At the PBEsol level, a neutral Fe vacancy in Cu2FeSnS4 (P-42m) (32-atom cell) shows an average displacement of first-nearest-neighbor atoms away from the defect site of -0.041 angstrom and a largest host-atom relaxation distance of 0.145 angstrom.
According to r2SCAN, a neutral missing Al atom (next to 6 Al, 2 Co and 6 Ru) in RuCoAl<sub>2</sub> (Pmm2, orthorhombic) (24 atoms/cell) has an average displacement of first-nearest-neighbor atoms away from the defect site of -0.027 angstrom and a largest host-atom relaxation distance of 0.094 angstrom.
According to r2SCAN, a neutral missing W atom (next to 2 Ti and 12 W) in Ti<sub>3</sub>W<sub>5</sub> (C2/m, monoclinic) (24 atoms/cell) has an average displacement of first-nearest-neighbor atoms away from the defect site of -0.018 angstrom and a largest host-atom relaxation distance of 0.062 angstrom.
At the r2SCAN level, a neutral V-on-Ag antisite (site 1 of 2) in VPd12Ag3 (P4/mmm) (32-atom cell) shows an average displacement of first-nearest-neighbor atoms away from the defect site of -0.046 angstrom and a largest host-atom relaxation distance of 0.071 angstrom.